Computed values

Calculations on orthorhombic HfW$_{2}$O$_{6}$ in Pnma with r²SCAN yield a volume of 12.0 Å³/atom.
Calculations on monoclinic Sr$_{2}$SiS$_{4}$ in P2$_{1}$/m with r2SCAN+rVV10 yield a magnetic moment of 0.00 μB/atom.
Calculations on the monoclinic NaLi$_{10}$Ca$_{4}$NbSi$_{4}$S$_{20}$ (001) surface in C2 with r2SCAN+rVV10 (remark: a learned potential puts a cut that couldn't be used 0.07 J/m² lower) yield a semilocal electron affinity of 4.97 eV and a semilocal ionisation energy of 6.71 eV.
With r²SCAN, we obtain for the orthorhombic Ba$_{3}$SnGe$_{3}$Se (211) surface in Pnma a surface energy of 0.41 J/m2.
With r2SCAN+rVV10, we obtain for Ti2PTe2 in P-3c1 a volume of 22.7 Å³/atom.
In experiments on ZnGa2O4 (Fd-3m), the bulk modulus is 233 GPa (spinel). With r2SCAN+rVV10, we obtain for spinel ZnGa$_{2}$O$_{4}$ in Fd$\bar{3}$m a bulk modulus of 202 GPa.
With r²SCAN, we obtain for orthorhombic Cu$_{2}$WTe$_{2}$Se$_{2}$ in Fmm2 a bulk modulus of 20 GPa.
Calculations on monoclinic KTaW$_{6}$Si$_{6}$N$_{18}$ in C2/m with r²SCAN yield a density of 7.76 g/cm³, an energy above competing phases of -28 meV/atom and a cohesive energy of 6.35 eV/atom.
Calculations on monoclinic K$_{4}$Ti$_{9}$Sb$_{6}$Te$_{6}$ in Pm with r2SCAN+rVV10 yield a formation energy of -0.74 eV/atom.
With r2SCANh, we obtain for La16In14SnRuO48 in P-1 a calculated band gap of 1.92 eV.
With r²SCAN, we obtain for the hexagonal Ni$_{3}$Ga$_{2}$Ge (0001) surface in P6$_{3}$/mmc (spin-restricted) a surface energy of 1.48 J/m2.
Calculations on orthorhombic WTcCo$_{2}$B$_{2}$ in Pmc2$_{1}$ with r²SCAN yield a bulk modulus of 347 GPa.